* indium-doped α-Ga2O3, R-3c, with In substituting for 1.56% of the Ga atoms (6.5×10²⁰ /cm³), neutral dopants in a periodic supercell, undoped r2SCAN lattice parameters, without SOC: DFT-r2SCAN (remark: not checked against measurements) valence-band shift ΔE_v relative to the undoped crystal, aligned at the host cores -0.002 eV, retained spectral weight at the valence band maximum (VBM) 99 %, percentage contribution of indium to the valence band maximum (VBM) 0.8 %, host-core-aligned shift of the conduction band minimum (CBM) with doping 0.002 eV, CBM spectral weight 100 %, CBM weight on In 1.5 %